[r²SCAN] tetragonal calcium zinc bismuth fluoride CaZnBiF (space group No. 129), (1 0 0) surface, t_film = 6.3 Å (remark: doubtful): work function = 2.80 eV